Simulation summary

compound  system  functional  remark  result
H<sub>2</sub>O* → OH* + H* on Rh(211) precovered with 5.6 Cl/nm²  A = 1.07 nm²  harmonic transition-state theory on RPBE//rev-vdW-DF2  -  log10 of the forward rate coefficient in s⁻¹ at 200 °C 1.6; log10 of the forward rate coefficient in s⁻¹ at 300 °C 3.6; log10 of the forward rate coefficient in s⁻¹ at 400 °C 4.9; log₁₀(k_−1/s⁻¹), reverse step, per site with θ = 1 for each reacting adsorbate, T = 300 °C 7.8; log10 of the reactive sticking coefficient at 300 °C, neglecting site blocking by the layer -11.0
Ta–O bond cleavage in TaO(OH)<sub>2</sub>-OTaO(OH)<sub>2</sub> (a cluster model of Ta<sub>2</sub>O<sub>5</sub>) by HF<sub>2</sub>⁻ in aqueous solution  microsolvated by 4 extra waters, 1 mol/L etchant, metal binds the entering ligand first  ωB97M-V/SMD//B3LYP-D4  this method missed its lab check; no saddle was found, so a constrained structure stands in for it; includes the metal's uptake of water; the metal may hold too few waters; forms with a further bridge, which can be much lower, were left out  ΔG‡ of TS2 (Ta–F bond making with H transfer, 25 °C) measured from the separated reactants -105.9 kJ/mol
Mo vacancy (V_Mo) close to the interface between amorphous SiO<sub>2</sub> and the underlying monolayer MoS<sub>2</sub>  interface 1, 3.1 Å into the single-layer MoS<sub>2</sub>, bonded to 6 S  r2SCAN+rVV10  one site in one model; includes a wider rearrangement of the stack; the carrier is trapped on other atoms nearby; a broken-symmetry spin state; the same calculation in HSE06 missed its lab check  effective correlation energy U_eff at charge state 0 0.83 eV; effective correlation energy U_eff at charge state -1 0.56 eV
H<sub>3</sub>O⁺-assisted cleavage of the Si–N bond of Si(NH<sub>2</sub>)<sub>2</sub>F-N(SiH<sub>3</sub>)<sub>2</sub> (a Si3N4 model cluster) by H<sub>3</sub>PO<sub>4</sub> in water  3 additional explicit water molecules, 1 M preassociated etchant, associative pathway  ωB97M-V/C-PCM//B3LYP-D4  this method missed its lab check  G<sub>rel</sub> of the fifth TS (2 H transfers) at 25 °C, referenced to the free reactants -47.7 kJ/mol; relative Gibbs energy of intermediate 5 (adduct, 25 °C, separated reactants = 0) -92.9 kJ/mol; G<sub>rel</sub> of the 6th TS (Si–N bond scission, T = 25 °C, zero at separated reactants) -68.3 kJ/mol; G(product complex) − G(separated reactants) at 25 °C -85.7 kJ/mol